{"compound": "AlVSe2S2", "space_group": "Pm, #6", "system": "1 + 1 superlattice", "method": "LDA (VWN)", "N(E) within ~0.4 eV of EF [states/eV per atom]": 0.483, "highest spin moment of any atom [Bohr magnetons]": 0.000}
{"compound": "B2 MgAu", "space_group": "Pm-3m, #221", "method": "PBE+D4", "N(E) within ~0.4 eV of EF [states/eV per atom]": 0.275}
{"compound": "Cu", "space_group": "Fm-3m", "method": "r2SCAN meta-GGA", "N(E) within ~0.4 eV of EF [states/eV per atom]": 0.282}
{"compound": "WRe3", "space_group": "P-6m2, #187", "method": "DFT-LDA", "N(E) within ~0.4 eV of EF [states/eV per atom]": 0.973}
{"compound": "Cu3Au-type Ni3Pt", "method": "DFT (PBE)", "N(E) within ~0.4 eV of EF [states/eV per atom]": 1.517, "spin polarisation near the Fermi level [%]": -55.53, "highest spin moment of any atom [Bohr magnetons]": 0.719}
{"compound": "Zr2MoWN4", "space_group": "P-6m2", "system": "2 + 2 superlattice", "method": "DFT (PBEsol)", "N(E) within ~0.4 eV of EF [states/eV per atom]": 0.423}
{"compound": "Hf2PtGa", "space_group": "Pmmm, #47", "method": "DFT (PBEsol)", "N(E) within ~0.4 eV of EF [states/eV per atom]": 0.826}
{"compound": "Ti2TaNbCu2Ru2", "space_group": "Pmm2, #25", "system": "2 + 2 superlattice", "method": "DFT-LDA", "N(E) within ~0.4 eV of EF [states/eV per atom]": 0.736}
{"compound": "Fe4Co", "space_group": "I4/m, #87", "method": "revTPSS", "N(E) within ~0.4 eV of EF [states/eV per atom]": 0.684, "spin polarisation near the Fermi level [%]": 8.96, "highest spin moment of any atom [Bohr magnetons]": 2.456}
{"compound": "CdB", "space_group": "P63/mmc, #194", "method": "DFT (PBEsol)", "remark": "doubtful", "N(E) within ~0.4 eV of EF [states/eV per atom]": 0.280}
{"compound": "NbSb2", "space_group": "C2/m", "method": "DFT (PBEsol)", "N(E) within ~0.4 eV of EF [states/eV per atom]": 0.251}
{"compound": "Ru2RhNiAl4", "space_group": "Pmm2, #25", "method": "DFT (PBEsol)", "N(E) within ~0.4 eV of EF [states/eV per atom]": 0.320}
{"compound": "VSe2", "space_group": "P-3m1, #164", "method": "DFT-LDA", "remark": "not the ground state", "N(E) within ~0.4 eV of EF [states/eV per atom]": 0.677, "highest spin moment of any atom [Bohr magnetons]": 0.000, "spin polarisation near the Fermi level [%]": 0.61}
{"compound": "WVS2Te2", "space_group": "P3m1, #156", "method": "r2SCAN meta-GGA", "N(E) within ~0.4 eV of EF [states/eV per atom]": 0.239, "spin polarisation near the Fermi level [%]": -27.54, "highest spin moment of any atom [Bohr magnetons]": 0.947}
{"compound": "Ta2SiGe", "space_group": "Pmm2, #25", "method": "DFT (PBE)", "N(E) within ~0.4 eV of EF [states/eV per atom]": 0.403}
{"compound": "hcp Hf", "method": "DFT (PBEsol)", "N(E) within ~0.4 eV of EF [states/eV per atom]": 0.883, "orientationally averaged unscreened plasma frequency [eV]": 4.255, "ωp (basal plane) [eV]": 4.172, "c-axis Drude plasma frequency [eV]": 4.418, "⟨ρλ⟩ (orientational average) [10⁻¹⁶ Ω m²]": 13.59, "resistivity–mean free path product in the basal plane [10⁻¹⁶ Ω m²]": 15.12}
{"compound": "CdHgAs4", "space_group": "F222, #22", "system": "1 + 1 superlattice", "method": "BLYP", "N(E) within ~0.4 eV of EF [states/eV per atom]": 0.137}
{"compound": "MnCoPtNi", "space_group": "Pmmm, #47", "method": "r2SCAN meta-GGA", "N(E) within ~0.4 eV of EF [states/eV per atom]": 0.618, "spin polarisation near the Fermi level [%]": -37.87, "highest spin moment of any atom [Bohr magnetons]": 3.766}
{"compound": "SnPbSi2CGe3", "space_group": "Pmm2", "system": "1 + 1 superlattice", "method": "DFT (PBEsol)", "N(E) within ~0.4 eV of EF [states/eV per atom]": 0.311}
{"compound": "Co2Ni2GeSi3", "space_group": "Pm, #6", "method": "r2SCAN meta-GGA", "N(E) within ~0.4 eV of EF [states/eV per atom]": 0.315}
{"compound": "Co4Mn2TiSb", "space_group": "P4/mmm, #123", "system": "1 + 1 superlattice", "method": "DFT (PBE)", "N(E) within ~0.4 eV of EF [states/eV per atom]": 0.415, "spin polarisation near the Fermi level [%]": 29.42, "highest spin moment of any atom [Bohr magnetons]": 3.459}
{"compound": "ZrN", "space_group": "P63/mmc, #194", "method": "r2SCAN meta-GGA", "N(E) within ~0.4 eV of EF [states/eV per atom]": 0.256}
{"compound": "LiMg", "space_group": "P-3m1, #164", "system": "4 + 4 superlattice", "method": "LDA (VWN)", "N(E) within ~0.4 eV of EF [states/eV per atom]": 0.426}
{"compound": "PdPtGe2", "space_group": "Pmc21, #26", "method": "DFT (PBEsol)", "N(E) within ~0.4 eV of EF [states/eV per atom]": 0.271}